First-principles data

NiGaGe in F4̄3m by r²SCAN → density 7.50 g/cm^3, energy relative to the most stable decomposition products 28 meV atom⁻¹, crystal binding energy relative to isolated atoms 4.05 eV per atom, electronic density of states at the Fermi level N(E_F) 0.33 per eV per atom
Ag₈Cd₄CoSn₃Se₁₂S₄ in Cm by r2SCAN+rVV10 → density 5.63 g/cm^3
FeCo₄Ni₇ in P1̄ by r²SCAN → density 9.09 g/cm^3, energy relative to the most stable decomposition products 31 meV atom⁻¹, crystal binding energy relative to isolated atoms 4.71 eV per atom, electronic density of states at the Fermi level N(E_F) 0.79 per eV per atom
Pt₃B in P6/mmm by r²SCAN → density 14.12 g/cm^3, energy relative to the most stable decomposition products 178 meV atom⁻¹, crystal binding energy relative to isolated atoms 5.87 eV per atom, electronic density of states at the Fermi level N(E_F) 0.41 per eV per atom